GeBiGaS₄ (I4̄m2) (at 0.5 GPa) was studied in PBE, where its mean atomic volume equals 22.2 Å3/atom. ZnTeO₄ (F4̄3m) was studied in revPBE (remark: doubtful: it includes the strain energy of another functional's geometry), where its heat of formation equals -0.82 eV atom⁻¹. Within PBEsol, Heusler SnFe₂Ti (Fm3̄m) (biaxially strained by -1% in the (001) plane) is found to have a theoretical density of 8.848 g/cm3, a mean nearest-neighbour distance of 2.569 Å, a distance from tin to the closest atom in its first coordination shell of 2.569 Å, a maximum first-shell Sn–neighbour separation r_max of 2.569 Å and a lattice strain perpendicular to the (001) planes of 0.750 %. cubic perovskite CaHfO3 (Pm-3m) was studied in HSE06@PBE, where its calculated band gap equals 5.38 eV. AlGa₅As₆ (R3) was studied in PBEsol, where its theoretical density equals 5.021 g/cm3, its mean nearest-neighbour distance equals 2.450 Å, its lattice constant a equals 6.918 Å, its c lattice constant equals 19.75 Å and its average of the 4 shortest interatomic distances from the As site equals 2.454 Å. Within HSE06@PBE, SrPSe₃ (P2₁/c) is found to have a calculated band gap of 3.06 eV. When Pt (Fm-3m) is measured, the shear modulus is 64.1 GPa, the Young's modulus is 170 GPa (fcc, 293 K), the C11 is 346.7 GPa (fcc, 298 K) and the C12 is 250.7 GPa (cubic, single crystal). Within PBEsol, fcc Pt is found to have a density of states within about 0.2 eV of the Fermi energy of 1.783 states/eV per atom, an average Fermi velocity of 4.315 10⁵ m/s, a Hill-averaged shear modulus G_H of 70.84 GPa, an aggregate Young's modulus Y (VRH) of 196.2 GPa, a C11 of 352.1 GPa and a C12 of 248.7 GPa. Within PBEsol, Ag3Al5 (Amm2) (+1.5% uniaxial strain along [001]) (remark: doubtful) is found to have an E_strained − E_unstrained of 0.833 meV/atom.